Computed values

Compound  Symmetry  Case  Functional  Remark  Result
Y2Se3  R-3c  (0001) surface, 9.6 Å film  r²SCAN  -  surface energy σ 0.21 J m-2
Sr$_3$Pd$_3$Ga$_2$Sn  Amm2  -  mBEEF  doubtful: it includes the strain energy of another functional's geometry  enthalpy of mixing ΔH$_{mix}$ from the P-62m end members SrPdGa and SrPdSn -4.012 meV/atom
La$_2$GaAl$_5$  Amm2  -  HSE06  doubtful: it includes the strain energy of another functional's geometry  formation energy per atom -0.55 eV atom⁻¹
Mg$_2$Zn$_4$S$_3$Se$_3$  Pm  point defect v$_{Se}^{0}$ (site 2 of 3), 24-atom cell, from the pure elements  PBEsol  -  formation energy 3.66 eV
BaTlO6I  P312  F substituting for O, 1 in 18  HSE06  doubtful: a label or description may not fit the structure that was computed  average distance from the dopant atom to the nearest neighboring atom 2.246 Å
GeCr2VSe4S2  P1  -  BEEF-vdW  -  net magnetization 0.73 Bohr magnetons per atom
Ti$_3$CN$_2$  Cmcm  (010)-oriented surface, 12.7 Å film  r²SCAN+rVV10  -  work function φ 3.38 eV
LuAlHF$_5$  I4mm  -  r²SCAN  doubtful: the cell and its end members may not have kept one structure  enthalpy of mixing ΔH$_{mix}$ from the Fm-3m end members LuAlF$_6$ and LuAlH$_6$ 3.291 meV/atom
HfSnPtSe$_6$  Cm  -  OFR2  doubtful  electron effective mass m* 1.07 m_e
Ti$_3$MoNi$_2$  P4/mmm  point defect Ti$_{Ni}^{0}$, 24-atom cell, from the pure elements  LDA  doubtful: it includes the strain energy of another functional's geometry  formation energy 0.77 eV
Ti$_2$Ru$_4$PtAl$_3$  R3m  (11-20)-oriented surface, 4.3 Å film  vdW-DF2  doubtful: it includes the strain energy of another functional's geometry  surface energy σ 1.76 J m-2
MgBe2Te3  Cc  Ga substituting for Be (site 1 of 2), 1 in 12  PBEsol  doubtful  total spin moment m$_s$ of the cell 0.228 μB; max. atomic spin moment m$_s$ 0.051 μB
Ti$_3$TaRu$_4$  P4/mmm  point defect Ta$_{Ti}^{0}$ (8-fold site), 32-atom cell  r²SCAN  -  average outward relaxation of the first-neighbor shell around the defect 0.013 Å; largest displacement of a host atom 0.023 Å
Cs$_3$GaF$_6$  R-3  point defect S$_{F}$, 1 in 24  HSE06  -  lattice parameter along the a axis 7.063 Å; c lattice constant 16.24 Å; average distance from the dopant atom to the nearest neighboring atom 2.412 Å; ΔV$_{atom}$/V$_{atom}$ 4.395 %
ScTi$_4$Ir$_5$  P4/mmm  (110)-oriented surface, 8.3 Å film  r²SCAN  -  work function φ 4.35 eV
NbSn2  I4/mmm  (100) surface, 9.1 Å film  r²SCAN  -  density of electronic states g(E) within roughly 0.2 eV on either side of the Fermi level 0.750 states/eV per atom
ZrMoSi  Fmmm  -  PBEsol  -  calculated band gap 0.00 eV
VMo$_2$S$_4$  P-1  point defect Ti$_{V}$, 1 in 4  r²SCAN  doubtful: it includes the strain energy of another functional's geometry  substitution energy E$_{sub}$ -0.76 eV
CrNiP  P-62m  point defect S$_{P}$ (9-fold site), 1 in 9  r²SCAN  -  density of electronic states g(E) within roughly 0.4 eV on either side of the Fermi level 0.318 states/eV per atom; spin polarization near the Fermi level 33.07 %; total spin moment m$_s$ of the cell 27.64 μB; max. atomic spin moment m$_s$ 3.057 μB
Mg$_3$In$_2$Ga  Cmmm  (010)-oriented surface, 13.6 Å film  HSE06  -  calculated band gap 0.00 eV
LaPd$_2$SbP  P4/nmm  (100)-oriented surface, 6.7 Å film  HSE06  -  calculated band gap 0.00 eV
FePdNi  I4mm  (100)-oriented surface, 6.5 Å film  HSE06  doubtful: the result may have an error that comes from the set-up or the analysis  max. atomic spin moment m$_s$ 3.485 μB
Nb2RhAl3  P63/mmc  neutral Nb vacancy, 36-atom cell  WC  -  density of electronic states g(E) within roughly 0.4 eV on either side of the Fermi level 0.613 states/eV per atom
LaZn2GeN  Cmcm  -  r²SCAN  -  atomic volume 16.9 Å3/atom